Computed values

Pna21 MgGeN2(010) on Cm AlGa3N4(010) [wurtzite (11-20)]; r2SCAN+rVV10 with HSE06 band edges; valence band discontinuity ΔEv (positive if higher in MgGeN2) -0.49 eV; conduction band discontinuity ΔEc (positive if higher in MgGeN2) -0.05 eV
Ni3Mn on amorphous HfSiO4; r²SCAN (remark: a learned potential made the glass; this method failed a lab check: effective work function on HfO₂); effective work function 4.624 eV
Ag(111) on Mo-ended MoB2(0001) (rhombohedral MoB2 structure); r2SCAN+rVV10; work of separation (WoS) 3.02 J m⁻²; metal–substrate work of adhesion Wa (not exceeding 2σ_metal) 2.48 J m⁻²; contact angle 0 degrees; interfacial distance 2.32 Å
film of orthorhombic Sr3P4(110) on cubic CrN(100); r2SCAN+rVV10; work of interfacial separation 0.92 J m⁻²; shortest film–substrate distance 2.49 Å; interfacial dipole -0.70 eV